Calculated properties

crystal, symmetry, system, theory, remark, result
gaseous B(allyl)Cl2, -, name: (allyl)dichloroborane, ωB97M-V//ωB97X-D3(BJ), -, "E(cation, optimized) − E(cation, neutral geometry) -0.45 eV"
alpha-gallium nitride, -, "F-on-N substitution next to an As-on-N substitution, lowest-energy structure taken separately for each charge", DFT-HSE06, its two charges lie on unlike sites or axes; not checked against measurements, "Fermi level above EV at which the stable charge state changes between +2 and 0, for a hydrostatic volume change of -1.5% 2.216 eV; Fermi level above EV at which the stable charge state changes between +2 and 0, for a hydrostatic volume change of +1.5% 2.229 eV; Fermi level above EV at which the stable charge state changes between +2 and 0, with -2% biaxial strain in the (001) plane 2.025 eV; Fermi level above EV at which the stable charge state changes between +2 and 0, with +2% biaxial strain in the (001) plane 2.260 eV; ε(+2/0) − E_VBM for the lowest-energy orientation under [100] uniaxial stress at -1% strain 2.109 eV; ε(+2/0) − E_VBM for the lowest-energy orientation under [100] uniaxial stress at +1% strain 2.185 eV"
beta-Ga2O3, C2/m, "Ca migration by the interstitial mechanism, path: the lowest for long-range travel along one line, charge +2", DFT-r2SCAN, a rival form or path lies close; not checked against measurements, "migration barrier at a hydrostatic volumetric strain of -1.5% 0.972 eV; migration barrier at a hydrostatic volumetric strain of +1.5% 0.827 eV; activation energy for migration under +2% biaxial strain in the (001) plane 0.550 eV; diffusion barrier under uniaxial [100] loading, strain -1% 1.013 eV; diffusion barrier under uniaxial [100] loading, strain +1% 0.785 eV"
amorphous InGaZnO4, -, "H atom (neighbours Ga at 1.57 Å (which has 4 O); nearest O at 2.39 and 2.56 Å) at interstitial H (charge -1; as H on metal; nearest metals Ga at 1.6 Å, In at 2.5 Å, In at 2.8 Å, In at 3.1 Å and Ga at 3.2 Å)", HSE06 on r²SCAN geometries, "such values missed their lab check, which had only other elements; a learned potential made the glass; usually not the lowest form at this charge", ²H quadrupolar coupling constant (C_Q) 0.071 MHz; electric field gradient asymmetry parameter 0.02
Si–N bond cleavage by aqueous H2PO4⁻ in the silicon nitride cluster model Si(OH)3-NHSiH3, -, "3 extra explicit H2O, [etchant] = 1 M, associative pathway", ωB97M-V/SMD//B3LYP-D4, this method missed its lab check; ωB97M-V's Si-N barriers are far below those from measured etch rates, "Gibbs free energy barrier at 25 °C (largest rise from the reactants or any preceding minimum) 60.9 kJ/mol; log₁₀(k_TST/s⁻¹) per bond (25 °C, [etchant] = 1 M) 2.1; log_10 of the second-order transition-state theory rate constant per bond in M⁻¹ s⁻¹ (25 °C, dilute limit) 2.1"
unsupported 4-cation-layer (101) slab cleaved from ferroelectric o-HfO2 (Pca21), -, "polar axis along c, clean surfaces", HSE06 on r²SCAN+rVV10 geometries, not checked against measurements; the k-mesh can miss a band edge, bulk-referenced electron affinity (positive polarization face) 0.54 eV; electron affinity from the bulk CBM at the negative polar surface 1.74 eV
the reaction CH3C(CH2)CH2* → tmm* + H* on Ru(10-15), -, tmm: trimethylenemethane, harmonic transition-state theory on RPBE//rev-vdW-DF2, -, "log10(k1/s⁻¹), forward step, T = 200 °C 7.2; log10(k1/s⁻¹), forward step, T = 300 °C 8.1; log10(k1/s⁻¹), forward step, T = 400 °C 8.8; log10 of the site-normalized backward rate constant in s⁻¹ at unit coverages, 300 °C 7.3"
H at the Σ11 (113)[1-10] symmetric tilt grain boundary in fcc Al, -, "interstitial site, solute coverage 1.08 atoms/nm²", PBEsol + Landauer transport, the same calculation in r2SCAN missed its lab check on pure metals' clean boundaries; may not be converged, "increase in resistance-area product over the clean boundary 0.011 fΩ m²; specific resistance (resistance × area) 0.301 fΩ m²; ⟨R⟩, average electron reflection probability 31.3 %; G/A (Landauer) 1.041 ×10¹⁵ S/m²"
amorphous MgAl2O4, -, "reaction Mg-O + H2O → Mg-OH + H-O of one molecule with one Mg-O bond, at one 2.14 Å bond picked for a low product, with the attacked Mg bonded to 5 O, and the leaving O to 2 Al and 2 Mg at angles of 106°, 116° and 130° to the bond", r²SCAN+rVV10, this method missed its lab check on reaction energies; a learned potential made the glass; other bonds change too; the search is unsure in glasses with a metal; includes a lasting rearrangement of the glass, "Gibbs energy of reaction ΔrG (25 °C, all partial pressures 1 bar) -0.41 eV; Gibbs energy of reaction ΔrG (400 °C, all partial pressures 1 bar) 0.23 eV; Gibbs energy of reaction ΔrG (900 °C, all partial pressures 1 bar) 1.04 eV"
an isolated pair of neutral Mg and Ar atoms, -, "lowest electronic state found, spin-unrestricted", scalar-relativistic r²SCAN, -, excess of α over β electrons at an interatomic distance of 0.5 Å 2; excess of α over β electrons at an interatomic distance of 0.6 Å 2; excess of α over β electrons at an interatomic distance of 0.7 Å 0.00; excess of α over β electrons at an interatomic distance of 0.8 Å 0.00; excess of α over β electrons at an interatomic distance of 0.9 Å 0.00; excess of α over β electrons at an interatomic distance of 1 Å 0.00
amorphous In-Ga oxide (In:Ga = 1:1), -, "H atom (neighbours Ga at 1.65 Å (which has 3 O), In at 1.95 Å (5 O); nearest O at 2.52 and 2.61 Å) at an O vacancy holding two H (charge +2; as one H on metal and a hydroxyl; the missing O was bonded to 1 In and 2 Ga; nearest metals In at 2.0 Å, Ga at 2.2 Å, Ga at 2.2 Å, Ga at 3.2 Å and In at 3.3 Å)", LAK on r²SCAN geometries, "such values missed their lab check, which had only other elements; a learned potential made the glass; the structure isn't a minimum in HSE06", ²H quadrupolar coupling constant (C_Q) 0.078 MHz; electric field gradient asymmetry parameter 0.21
gaseous Al(tBu)3, -, name: tris(tert-butyl)aluminium, ωB97M-V//ωB97X-D3(BJ), not checked against measurements, adiabatic electron affinity (AEA) 0.24 eV; VDE (anion) 0.86 eV
Mn occupying an Al site at the coincidence-site-lattice Σ5 (310)[001] symmetric tilt boundary in θ-CuAl2, -, "replacing aluminum 2.3 Å from the grain-boundary plane, one solute atom for every 0.91 nm²", DFT-r2SCAN, not checked against measurements, impurity segregation energy with respect to a substitutional lattice site in bulk CuAl2 (negative if bound) -0.06 eV
α-cristobalite SiO2(101) surface with 4.9 single silanol groups per nm², -, "band of the antisymmetric deformation of SiH3 bonded to O (2 modes per cell) at the reacting site after the step Hf-O-H* + SiH3(NiPr2) → Hf-O-SiH3* + HNiPr2 (earlier: HfCl4 binds at O-H and loses Cl as HCl, then H2O replaces the grafted group's Cl with OH, releasing HCl (three times)), in-plane cell area of 1.6 nm²", r²SCAN+rVV10, not checked against measurements; the product may have lower forms, out-of-plane IR intensity per cell 8.5 km/mol
gas-phase reaction GaCl2(NC4H8) → GaCl2 + NC4H8, -, NC4H8: pyrrolidino, a collision-limit estimate on ωB97M(2)//PBE0-D3(BJ), not checked against measurements, common logarithm of an upper bound on the high-pressure-limit rate constant in s⁻¹ at 200 °C -15.1; common logarithm of an upper bound on the high-pressure-limit rate constant in s⁻¹ at 300 °C -9.0; common logarithm of an upper bound on the high-pressure-limit rate constant in s⁻¹ at 400 °C -4.7
amorphous In-Ga-Zn oxide (In:Ga:Zn = 2:2:1), -, "O atom (of a hydroxyl; neighbours In at 2.17 Å (which has 5 O), In at 2.30 Å (6 O), In at 2.52 Å (6 O); H at 0.992 Å; 0.99 Å from the defect) at interstitial H (charge -1; as a hydroxyl; nearest metals In at 2.6 Å, Ga at 2.7 Å, In at 2.8 Å, In at 2.9 Å and In at 2.9 Å)", HSE06 ΔSCF on r²SCAN geometries, "a learned potential made the glass; the structure isn't a minimum in HSE06; metals trap two of the electrons, and in HSE06 such forms are almost never as stable as charge +1; includes a lasting rearrangement of the glass; without the cell's charged background, about 0.2 eV higher per unit of positive charge", ΔBE(O 1s) relative to the O mean in the defect-free film 0.61 eV
the gas-phase ion-pair formation e⁻ + Sb(SiMe3)2 → Sb(SiMe3)⁻ + SiMe3⁺ + e⁻, -, -, B2GP-PLYP-D3(BJ)//ωB97X-D3(BJ), not checked against measurements, "Eth (thermochemical, 0 K) 7.28 eV"
monoclinic (P21/c) ZrO2 with Ge on 3.12% of the cation sites and Ti on 3.12% of the cation sites, -, "stress-free, one quasi-random Zr30GeTiO64 cell", r²SCAN+rVV10, not checked against measurements, shortest lattice parameter of the pseudocubic cell 5.119 angstrom; intermediate-length cell edge in the pseudocubic setting 5.185 angstrom; largest of the three pseudocubic cell lengths 5.315 angstrom
monoclinic (P21/c) ZrO2, -, "clamped to the polar phase's (001) plane at 0% biaxial strain, in its own lowest orientation", DFT-PBEsol, not checked against measurements, shortest lattice parameter of the pseudocubic cell 5.051 angstrom; intermediate-length cell edge in the pseudocubic setting 5.257 angstrom; largest of the three pseudocubic cell lengths 5.283 angstrom
otherwise H-passivated Ge(001) 2×1 strained −3.0% in plane, -, "reaction Cl* + H* → HCl(g) (recombinative desorption) with one atom from each of two neighbouring top atoms that aren't dimerised (GeH-Cl and GeH-H), A = 2.41 nm² per surface cell", transition-state theory on HSE06-D3(BJ)//r²SCAN+rVV10, r2SCAN+rVV10 missed its lab check on barriers; a lower path may exist, log10 of k in 1/s for the activated step at a temperature of 300 °C -3.4; log10 of k in 1/s for the activated step at a temperature of 400 °C -0.9; log10 of k in 1/s for the activated step at a temperature of 500 °C 0.9
B-decorated Σ5 (210)[001] symmetric tilt GB in face-centred cubic Rh, -, "interstitial site, solute coverage 3.1 atoms/nm²", LAK + Landauer transport, the same calculation in r2SCAN missed its lab check on pure metals' clean boundaries; may not be converged, "increase in resistance-area product over the clean boundary 0.036 fΩ m²; specific resistance (resistance × area) 0.338 fΩ m²; ⟨R⟩, average electron reflection probability 44.5 %; G/A (Landauer) 1.316 ×10¹⁵ S/m²"
osmium, P63/mmc, "freestanding 0.47-nm-thick (10-10)-oriented thin film, 4-atomic-layer slab, Os termination on both sides, each cut 0.79 Å above the adjacent layer, 300 K, current ∥ [1-210]", PBEsol on rescaled r²SCAN geometries, not checked against measurements, ballistic conductance per width G/W at -0.2 eV relative to the Fermi level 8.85 G₀/nm; ballistic conductance per width G/W at -0.1 eV relative to the Fermi level 8.55 G₀/nm; ballistic conductance per width G/W at +0.1 eV relative to the Fermi level 9.19 G₀/nm; ballistic conductance per width G/W at +0.2 eV relative to the Fermi level 8.83 G₀/nm
clean Pt(111), -, "one impact of a neutral 6.8 eV Xe atom, impact at 45° to the surface normal on a slab at 0 K, incoming line at perpendicular distances of 1.34 and 1.03 Å from two uppermost Pt atoms, depth positive below the highest host atom and negative above", r²SCAN molecular dynamics, "one trajectory, not a mean", distance between the projectile and the closest atom at time 1.3 fs 4.43 angstrom; distance between the projectile and the closest atom at time 24 fs 3.88 angstrom; distance between the projectile and the closest atom at time 44.4 fs 3.42 angstrom; distance between the projectile and the closest atom at time 64.8 fs 3.04 angstrom; distance between the projectile and the closest atom at time 85.5 fs 2.77 angstrom; distance between the projectile and the closest atom at time 107.4 fs 2.54 angstrom
tungsten carbide, P-6m2, "Mg diffusion via vacancies, substitutional on the W site, paired with a W vacancy, chemical potentials limited by the elemental phases or spontaneous vacancy formation, competing compounds neglected", RPBE on r²SCAN geometries, the same calculation in r2SCAN missed its lab check; may not be converged with the cell's size; diffusion in real samples may be far faster, diffusion activation energy at the equilibrium vacancy concentration under W-rich conditions 8.78 eV; diffusion activation energy at the equilibrium vacancy concentration under C-rich conditions 8.37 eV
aqueous cleavage of the Ga-N bond of [Ga(OH)3-NH2]⁻ (a cluster model of GaN in an alkali) by water, -, "hydrolysis pathway, in pure water, 3 extra water molecules treated explicitly", ωB97M-V/SMD//B3LYP-D4, "this method missed its lab check; the change with temperature is unreliable; the metal has fewer neighbors than in many solids, so may react far more easily than its film; the metal may hold too few waters; ωB97M-V's barriers on metals are below measured ones", Gibbs free energy barrier at 80 °C (largest rise from the reactants or any preceding minimum) 4.1 kJ/mol; common logarithm of the transition-state theory (TST) rate per bond per second in pure water at 80 °C 12.3; Gibbs free energy barrier at 160 °C (largest rise from the reactants or any preceding minimum) 2.9 kJ/mol; common logarithm of the transition-state theory (TST) rate per bond per second in pure water at 160 °C 12.6
ZB indium phosphide, -, "P vacancy, spin magnetic moments of 1 and 0 μB in charge states +2 and +1, respectively", HISS + one-dimensional multiphonon theory with HSE06 coupling, "one charge is never the lowest (negative U); one vibration describes it poorly; such values missed their lab check badly, and real capture can be far faster", "hole capture cross-section σp at room temperature via direct multiphonon emission, defect charge q = +1 before capture 3e-17 cm²"
diamond cubic silicon, -, "substitutional Pt impurity next to a substitutional As impurity, charge 0, spin 1/2, about Cs symmetry, nucleus: Si with 4 Si at 2.35 to 2.36 Å, 3.85 Å from the atom with the most spin, mean of 2 alike", DFT-HSE06, -, Voronoi spin population of the atom 0.043 electrons; site-projected net spin of s character (PAW sphere) 0.003 electrons; Np↑ − Np↓ in the atom's PAW sphere 0.009 electrons; atomic d spin population ρd (PAW sphere) 0.004 electrons
hydroxylated α-Al2O3(0001) with 15.3 bridging OH/nm², -, "reaction O-H* + Hf(NEt2)4 → O-Hf(NEt2)3* + HNEt2 (first ligand exchange), A = 1.37 nm² per surface cell", r²SCAN+rVV10, -, Bader charge of the reacting H atom at the transition state 0.55 e; Bader charge of the reacting Hf atom at the transition state 2.50 e; Bader charge of the reacting N atom at the transition state -1.20 e
β-Si3N4, P63/m, "As on N's site, on the 6h site with 3 Si neighbours at a mean 1.74 Å", r²SCAN with HSE06 band edges, -, zero-phonon line for electron capture in charge state +2 4.72 eV; Franck–Condon shift for electron capture at charge +2 1.17 eV; avg. phonon energy (e⁻ capture at q = +2) 70 meV; lower bound on the Huang–Rhys factor S for electron capture in charge state +2 16.6; classical ΔEb for nonradiative electron capture at charge +2 2.71 eV; emission linewidth at room temperature for electron capture by the +2 charge state 0.72 eV
clean Cu(111), -, "reaction SiH2I2 → SiHI2* + H* at a full inhibitor layer of butanethiol (bound by BuSH → C4H9S* + ½ H2; 6.1 per nm²), A = 1.48 nm² per cell", rev-vdW-DF2//r²SCAN+rVV10, "not checked against measurements; other bonds change too; the inhibitors move aside, over an unknown barrier", ΔE_rxn (separated reactants → adsorbed products) 1.84 eV
the aqueous cleavage of the Si-O bond of Si(CH3)3-OSiH3 (a cluster model of a low-k organosilicate) by HF with acetic acid, -, "3 further explicit waters, etchant at 1 mol/L, its parts already together, direct path with no adduct", PBE0-D3(BJ)/SMD//B3LYP-D4, this method missed its lab check; the change with temperature is unreliable, log10 of the per-bond transition state theory rate in s⁻¹ at 80 °C with 1 M preformed etchant complex -3.2
vacant O site near the junction of SiO2 with the (001) surface of Si, -, "a-SiO2 side, 5.4 Å from interface 2, site with 2 Si nearest neighbors", TASK, one site in one model; shallow levels aren't counted, charge state stable for all Fermi levels in the Si band gap 0.00 e